formula  space group  system  functional  remark  ionization energy [eV]
Cu2HfS2Se  C2/m  (001) surface, 19.9 Å film  HSE06  -  5.09
ordered Mg<sub>0.5</sub>Hg<sub>0.5</sub>S (11-20) surface  No. 166  thickness t = 3.9 Å  PBEsol  -  6.23
SrCuBi (11-20) surface  No. 187  thickness t = 9.1 Å  r²SCAN  -  3.32
YTlGeBr<sub>6</sub>  -  slab cut parallel to the (11-20) plane, ≈14-Å-thick layer with the outermost Br substituted by I, indices in the ordered crystal's lattice basis  HISS  -  7.11
ordered Sn<sub>0.5</sub>Ge<sub>0.5</sub>SSe  No. 11  ultrathin sheet, 3-layer slab  r2SCAN+rVV10  doubtful  6.45
HfO<sub>2</sub>  -  slab cut parallel to the (110) plane, thickness t ≈ 11 Å  r²SCAN  -  5.86
YCuO<sub>3</sub> (010) surface  No. 57  thickness t = 12.1 Å  r2SCAN+rVV10  -  5.64
PbVO3Cl  Pnma  (001) surface, 3.6 Å film  r²SCAN  -  7.47